DFT results

clean ruthenium (0001) surface, reaction CoCp(CO)2 → C7H4CoO2* + H* (by C-H scission; CoCp(CO)2 = dicarbonyl(cyclopentadienyl)cobalt) at a full inhibitor layer of bis(dimethylamino)dimethylsilane (bound by SiMe2(NMe2)2 → SiC6H17N2* + ½ H2; 1.9 per nm²), 1.57 nm² of surface per supercell by r2SCAN+rVV10 (remark: an unconfirmed saddle; the inhibitors move aside, over an unknown barrier) => Bader charge of the reacting Ru atom at the transition state 0.08 e, Bader charge of the reacting C atom at the transition state -0.29 e, Bader charge of the reacting H atom at the transition state -0.04 e